At the HSE06 hybrid DFT level, a nanosheet of Sb6Se2Te7 (No. 12) (2 layers) shows a calculated lowest direct bandgap of 0.753 eV.
According to DFT-LDA, MoVS4 (No. 2) has a near-Fermi-level density of states (DOS, window half-width ≈ 0.4 eV) of 0.542 states/eV per atom.
According to DFT (PBEsol), dinickel boride(1 0 1) (No. 140) (8.0 Å film) has a γ_surf of 2.66 J/m^2.
According to PW91, CsPbBr2Cl (P4/mmm) (remark: doubtful: it includes the strain energy of another functional's geometry) has an energy of mixing ΔE_mix (reference states: CsPbCl3 and CsPbBr3, both in space group Pm-3m) of 1.791 meV per atom.